DFT results

HgZnSn2As4 (I-4)
functional: r2SCAN+rVV10
elongation of the crystal's equilibrium form: 1.12
flatness of the Wulff polyhedron: 1
weighted surface energy of the Wulff shape: 0.70 J/m²
formation energy ΔE_f for a 5 nm crystallite: 0.007 eV per atom
equilibrium morphology sphericity: 0.97
relative area of the {001} form in the equilibrium morphology: 3.9 %

Ca4ZnO5 (R-3m)
functional: r2SCAN+rVV10, averaged at 300 K
⟨m_h*⟩: 1.90 mₑ

niobium(IV) selenide (P-6m2, hexagonal)
functional: r2SCAN+D4
remark: the magnetic order is undecided
magnetic moment per atom: 0.29 Bohr magnetons per atom

(100)-oriented Cu2BeGeTe4 surface (I-4, tetragonal)
functional: HSE06, as a correction to r2SCAN+rVV10
ionization energy (HSE06): 4.80 eV

In3Se4 (C2/m, monoclinic)
functional: r2SCAN
magnetic moment per atom: 0.00 Bohr magnetons per atom

Zr2Te (C2/m, monoclinic)
functional: r2SCAN
calculated bandgap energy: 0.00 eV

A15 Nb3Os (Pm-3n)
functional: PBEsol
theoretical density: 11.67 g/cc
signed distance to the hull of all other phases (positive above): -45 meV/atom
DOS at the Fermi level: 0.70 per eV per atom
observed: density = 11.59 g/cm³

(321)-oriented Mg4Al6O12S surface (I-43m, cubic)
functional: r2SCAN
remark: may be polar
surface energy σ: 1.76 J/m²